Relaxed structures from a DFT study of Si on In's site next to a vacancy of In in InP (F-43m)

They can include metastable forms, forms that only their symmetry keeps from distorting, and reference structures, such as a clean host or a free molecule. Many lattices were held, and may come from another functional. Learned potentials proposed many of the starting structures, and made any amorphous part.

A supercell with the defect (106 In, 108 P and 1 Si atoms, charge -1, net moment 1 μB), relaxed in HSE06:
215
Lattice="0 0 17.7201 0 17.7203 0 -17.7203 0 0" pbc="T T T"
In -11.654 0.112 0.049
In -2.952 2.938 -0.001
In -17.717 5.903 0
In -11.776 5.861 0.023
In -14.74 8.848 0.002
In -2.969 8.841 0.001
In -8.857 8.88 0.002
In -17.711 11.824 0.006
In -11.786 11.85 0.026
In -14.699 14.82 0.028
In -17.712 17.718 0.007
In -8.759 14.857 0.114
In -6.053 17.655 0.113
P -7.55 4.29 1.298
P -4.438 1.447 1.437
P -10.002 1.565 1.405
P -16.23 1.471 1.476
P -13.277 4.413 1.479
P -1.475 4.422 1.47
P -4.473 7.344 1.458
P -16.237 7.38 1.471
P -10.333 7.39 1.467
P -13.279 10.344 1.47
P -7.384 10.347 1.475
P -1.481 10.329 1.468
P -16.219 13.315 1.465
P -10.321 13.33 1.487
P -4.44 13.3 1.48
P -1.483 16.248 1.472
P -13.186 16.3 1.475
P -7.564 16.429 1.693
In -11.685 2.902 2.824
In -5.982 2.886 2.845
In -14.711 0.008 2.943
In -17.712 2.944 2.945
In -14.757 5.897 2.947
In -8.89 5.857 2.911
In -2.974 5.886 2.939
In -5.915 8.858 2.939
In 0.001 8.857 2.946
In -2.961 11.82 2.942
In -17.71 14.778 2.946
In -5.998 14.831 2.856
In -11.812 8.869 2.955
In -14.746 11.836 2.953
In -8.856 11.848 2.956
In -11.692 14.876 3.039
In -2.971 17.716 2.958
P -10.14 16.443 4.277
P -13.194 1.478 4.38
P -1.475 1.471 4.42
P -16.233 4.418 4.424
P -10.349 4.418 4.416
P -4.501 4.389 4.362
P -7.397 7.346 4.381
P -13.29 7.386 4.424
P -1.485 7.369 4.415
P -16.24 10.338 4.418
P -10.331 10.34 4.424
P -4.437 10.331 4.421
P -13.256 13.321 4.408
P -7.386 13.321 4.427
P -1.468 13.289 4.42
P -4.44 16.212 4.402
P -16.222 16.256 4.416
P -7.349 1.505 4.495
In -8.951 14.838 5.814
In -11.738 17.614 5.825
In -14.708 2.926 5.855
In -8.915 2.936 5.918
In -2.987 2.94 5.868
In -11.815 5.902 5.897
In -5.924 5.886 5.881
In -0.001 5.892 5.893
In -8.861 8.845 5.88
In -14.768 8.861 5.903
In -2.961 8.854 5.894
In -17.718 11.812 5.901
In -11.811 11.83 5.903
In -5.926 11.832 5.884
In -14.748 14.766 5.901
In -2.959 14.766 5.893
In -17.708 17.718 5.898
In -5.907 17.653 5.909
P -10.367 1.446 7.383
P -16.224 1.483 7.362
P -4.44 1.461 7.371
P -13.287 4.424 7.378
P -7.395 4.416 7.375
P -1.492 4.412 7.36
P -16.248 7.376 7.377
P -10.334 7.381 7.376
P -4.442 7.368 7.366
P -13.288 10.335 7.381
P -7.387 10.328 7.368
P -1.479 10.328 7.376
P -16.243 13.29 7.38
P -10.322 13.298 7.374
P -4.432 13.287 7.382
P -7.407 16.211 7.379
P -1.473 16.244 7.377
P -13.284 16.253 7.379
In -17.717 2.946 8.846
In -5.913 2.94 8.85
In -2.955 5.897 8.845
In -5.911 8.858 8.845
In -11.811 14.763 8.844
In -14.764 17.717 8.85
In -8.855 17.717 8.841
In -11.812 2.94 8.852
In -14.764 5.899 8.854
In -8.862 5.904 8.854
In -11.808 8.861 8.856
In 0.001 8.857 8.852
In -14.764 11.815 8.858
In -8.862 11.817 8.851
In -2.954 11.814 8.853
In -17.717 14.769 8.856
In -5.915 14.767 8.856
In -2.951 17.717 8.857
P -13.292 1.474 10.338
P -7.384 1.469 10.334
P -1.482 1.479 10.342
P -16.237 4.42 10.339
P -10.338 4.428 10.33
P -4.432 4.42 10.326
P -13.286 7.379 10.335
P -7.386 7.384 10.331
P -1.476 7.377 10.327
P -16.244 10.332 10.334
P -10.33 10.328 10.342
P -4.433 10.332 10.329
P -13.286 13.29 10.337
P -7.391 13.298 10.347
P -1.475 13.291 10.335
P -16.245 16.247 10.338
P -10.332 16.244 10.331
P -4.434 16.248 10.34
In -5.914 0 11.827
In 0 0.001 11.819
In -14.747 2.949 11.833
In -2.976 2.945 11.831
In -8.861 2.95 11.802
In -17.718 5.902 11.81
In -11.806 5.903 11.817
In -5.902 5.908 11.8
In -14.762 8.86 11.814
In -8.859 8.85 11.826
In -2.95 8.862 11.806
In -17.717 11.816 11.813
In -11.804 11.818 11.818
In -5.909 11.817 11.813
In -14.761 14.77 11.817
In -8.856 14.794 11.835
In -2.952 14.772 11.818
In -11.811 17.714 11.809
P -16.236 1.472 13.299
P -10.33 1.476 13.285
P -4.474 1.487 13.334
P -13.25 4.421 13.327
P -7.383 4.43 13.277
P -1.475 4.425 13.288
P -16.239 7.379 13.293
P -10.328 7.361 13.318
P -4.427 7.384 13.283
P -13.284 10.334 13.297
P -7.388 10.341 13.295
P -1.472 10.335 13.291
P -16.243 13.293 13.296
P -10.33 13.299 13.298
P -4.434 13.297 13.297
P -13.28 16.244 13.298
P -7.395 16.286 13.339
P -1.48 16.253 13.304
In -14.747 0.003 14.78
In -8.89 0.042 14.834
In -2.974 0 14.785
In -11.778 2.921 14.809
In -17.717 2.95 14.769
In -5.965 2.968 14.821
In -14.756 5.903 14.774
In -8.832 5.882 14.787
In -2.95 5.908 14.762
In -17.714 8.862 14.771
In -11.803 8.863 14.778
In -5.897 8.87 14.757
In -14.756 11.824 14.78
In -8.851 11.834 14.785
In -2.948 11.821 14.773
In -17.713 14.776 14.781
In -11.79 14.786 14.792
In -5.913 14.774 14.789
P -1.47 1.471 16.243
P -16.241 4.427 16.245
P -4.425 4.426 16.243
P -7.387 7.401 16.237
P -1.474 7.381 16.244
P -4.427 10.335 16.245
P -13.263 1.462 16.27
P -10.195 4.316 16.349
P -13.249 7.352 16.254
P -16.232 10.33 16.251
P -10.336 10.35 16.25
P -13.277 13.301 16.254
P -7.394 13.313 16.269
P -1.481 13.307 16.255
P -16.226 16.247 16.257
P -10.308 16.236 16.283
P -4.488 16.295 16.267
P -7.532 1.629 16.402
In -14.755 2.948 17.716
Si -8.932 2.941 17.714
In -5.956 5.868 17.683
In -5.903 11.829 17.716
In -2.99 14.79 17.718
